Calculated properties

According to PBE0-D3(BJ)//ωB97X-D3(BJ), the reaction CF$_3$OCF=CF$_2$(g) + e⁻ → CF$_3$OCFCF⁺(g) + F⁻(g) + e⁻ (parent molecule: perfluoro(methyl vinyl ether)) (remark: not checked against measurements; a ground state's spin is unsure) has a thermochemical threshold at 0 K of 11.51 eV.

At the B2GP-PLYP-D3(BJ)//ωB97X-D3(BJ) level, the gas-phase ion-pair formation e⁻ + AlEtCl → AlCl⁻ + C2H5⁺ + e⁻ (remark: not checked against measurements) shows a thermochemical threshold at 0 K of 9.22 eV.

At the ωB97M-V//ωB97X-D3(BJ) level, the gas-phase dissociative ionization e⁻ + IrCp(CO)(PF3) → Ir(CO)(PF3)⁺ + Cp + 2 e⁻ (remark: not checked against measurements) shows a thermochemical threshold at 0 K of 12.42 eV.

According to PBE0-D3(BJ)//ωB97X-D3(BJ), the gas-phase ion-pair formation e⁻ + GeH2(OH) → GeH2⁺ (as loosely held pieces) + OH⁻ + e⁻ (remark: not checked against measurements) has a thermochemical threshold at 0 K of 10.39 eV.

At the B2GP-PLYP-D3(BJ)//ωB97X-D3(BJ) level, the gas-phase dissociative electron attachment e⁻ + HfCp(OH)3 → Hf(OH)3 + Cp⁻ (remark: not checked against measurements) shows a thermochemical threshold at 0 K of 2.41 eV.

At the PBE0-D3(BJ)//ωB97X-D3(BJ) level, the gas-phase dissociative electron attachment e⁻ + GeMe2(NMe2) → GeMe2⁻ + NMe2 (remark: not checked against measurements) shows a thermochemical threshold at 0 K of 1.46 eV.

According to r²SCAN-D4//ωB97X-D3(BJ), the process e⁻ + TeO(OH)$_2$ → TeO(OH) + OH⁻ (dissociative attachment, gas phase) (remark: not checked against measurements) has a thermochemical threshold at 0 K of 1.45 eV.

According to PBE0-D3(BJ)//ωB97X-D3(BJ), the gas-phase ion-pair formation e⁻ + NHiPr → iPr⁺ + NH⁻ + e⁻ (parent molecule: isopropylaminyl radical) (remark: not checked against measurements) has a thermochemical threshold at 0 K of 10.41 eV.

At the B2GP-PLYP-D3(BJ)//ωB97X-D3(BJ) level, the gas-phase dissociative ionization e⁻ + SiHMe → SiH⁺ + CH3 + 2 e⁻ (remark: not checked against measurements) shows a thermochemical threshold at 0 K of 10.90 eV.

According to ωB97M-V//ωB97X-D3(BJ), the gas-phase dissociative electron attachment e⁻ + Ge(OMe)4 → Ge(OMe)3 + OCH3⁻ (remark: not checked against measurements) has a thermochemical threshold at 0 K of 2.34 eV.

At the r²SCAN-D4//ωB97X-D3(BJ) level, gas-phase negative ion formation via e⁻ + SnCl$_2$Br$_2$ → SnClBr$_2$ + Cl⁻ (remark: not checked against measurements) shows a thermochemical threshold at 0 K of -0.16 eV.

At the B2GP-PLYP-D3(BJ)//ωB97X-D3(BJ) level, the polar dissociation of an isolated B(NH$_2$)$_2$ molecule to B(NH$_2$)⁺ and NH$_2$⁻ by electron impact (remark: not checked against measurements) shows a thermochemical threshold at 0 K of 12.17 eV.

According to PBE0-D3(BJ)//ωB97X-D3(BJ), the gas-phase electron-impact dissociative ionization e + GeCl$_3$(OCH$_2$CF$_3$) → GeCl$_3$⁺ + OCH$_2$CF$_3$ + 2e (remark: not checked against measurements) has a thermochemical threshold at 0 K of 11.94 eV.

At the r²SCAN-D4//ωB97X-D3(BJ) level, the gas-phase dissociative electron attachment e⁻ + InCl(OtBu) → In(OtBu) + Cl⁻ (remark: not checked against measurements) shows a thermochemical threshold at 0 K of -1.29 eV.

At the B2GP-PLYP-D3(BJ)//ωB97X-D3(BJ) level, the gas-phase ion-pair formation e⁻ + GaCl2(NMe2) → GaCl(NMe2)⁺ + Cl⁻ + e⁻ (remark: not checked against measurements) shows a thermochemical threshold at 0 K of 8.00 eV.

According to r²SCAN-D4//ωB97X-D3(BJ), the gas-phase DI channel e⁻ + ScHCl$_2$ → 2e⁻ + ScHCl⁺ + Cl (remark: not checked against measurements) has a thermochemical threshold at 0 K of 12.12 eV.

According to CCSD(T)//ωB97X-D3(BJ), the gas-phase dissociative ionization e⁻ + Si(OH)2(OMe) → Si(OH)2⁺ + OCH3 + 2 e⁻ (remark: not checked against measurements) has a thermochemical threshold at 0 K of 12.00 eV.

At the CCSD(T)//ωB97X-D3(BJ) level, the gas-phase dissociative ionization e⁻ + WO(NH2) → WO⁺ + NH2 + 2 e⁻ (remark: not checked against measurements) shows a thermochemical threshold at 0 K of 11.73 eV.

At the r²SCAN-D4//ωB97X-D3(BJ) level, the gas-phase dissociative electron attachment e⁻ + In(NEtMe)2 → In(NEtMe) + NEtMe⁻ (remark: not checked against measurements) shows a thermochemical threshold at 0 K of 0.17 eV.

At the PBE0-D3(BJ)//ωB97X-D3(BJ) level, gas-phase negative ion formation via e⁻ + CHF$_2$CF$_2$CHF$_2$ → CHF$_2$CF$_2$CF$_2$ + H⁻ (parent molecule: 1,1,2,2,3,3-hexafluoropropane) (remark: not checked against measurements) shows a thermochemical threshold at 0 K of 3.56 eV.

According to ωB97M-V//ωB97X-D3(BJ), dissociative electron capture by gaseous IrHCl to give IrCl⁻ and atomic hydrogen (remark: not checked against measurements; a ground state's spin is unsure) has a thermochemical threshold at 0 K of 1.07 eV.

At the PBE0-D3(BJ)//ωB97X-D3(BJ) level, dissociative electron capture by gaseous MoClBr$_4$ to give MoClBr$_3$⁻ and atomic bromine (remark: not checked against measurements) shows a thermochemical threshold at 0 K of -1.52 eV.

According to B2GP-PLYP-D3(BJ)//ωB97X-D3(BJ), the gas-phase ion-pair formation e⁻ + GeCpMe3 → GeCpMe2⁺ + CH3⁻ + e⁻ (remark: not checked against measurements) has a thermochemical threshold at 0 K of 9.10 eV.

According to r²SCAN-D4//ωB97X-D3(BJ), the gas-phase dissociative ionization e⁻ + Mo(CO)2(CNMe) → Mo(CO)2⁺ + CNMe + 2 e⁻ (CNMe: methyl isocyanide) (remark: not checked against measurements) has a thermochemical threshold at 0 K of 10.01 eV.